crystal; symmetry; case; method; remark; surface energy [J/m2]
Li2Ni2Al3; I4/mmm; (001) surface, no spin; DFT (r2SCAN); -; 0.4
Ga₂MgNi; Cmcm; (112) surface plane, spin-unpolarized; r2SCAN+rVV10; -; 1.4
AuC₁₈Si₁₇Ta₃₆; P6̄m2; (101̄1) surface plane; DFT (r2SCAN); -; 2.3
As₂BeSi; P4̄m2; (101) surface plane; DFT (r2SCAN); may be polar; 1.2
PbHfO3; P21/c; (100) surface; DFT (r2SCAN); -; 0.1
BaO₆PbScTa; R3m; (022̄1) surface plane; DFT (r2SCAN); -; 1.2
GdAl7Nb8O32; Pm; (001) surface; DFT (r2SCAN); -; 0.7
FMo₃O₃₅Sc₁₇Tc; P1; (101) surface plane; DFT (r2SCAN); -; 1.2